With LAK on r2SCAN geometries, we obtain for the metal atom (of those within 4 Å) whose 1s level changes most at interstitial H (charge +1) in glassy InGaZnO$_4$ (remark: such values missed their lab check; a learned potential made the glass; some sites include a lasting rearrangement of the glass) an average absolute value of e²qQ/h (C_Q) for ⁷¹Ga at 25 such sites occupied by gallium of 17.5 MHz, a lowest absolute value of e²qQ/h (C_Q) for ⁷¹Ga among 25 such sites occupied by gallium of 9.2 MHz, a ⁷¹Ga QCC magnitude (C_Q), max. of 25 sites where the metal is Ga of 30.7 MHz, a 1σ variability of the ⁷¹Ga QCC magnitude (C_Q) among 25 Ga sites of 5.2 MHz, a size of the quadrupole coupling C_Q of ⁷¹Ga (mean over the 17 sites where it's bonded to 4 O) of 17.6 MHz and a size of the quadrupole coupling C_Q of ⁷¹Ga (mean over the 8 sites where it's bonded to 5 O) of 17.2 MHz.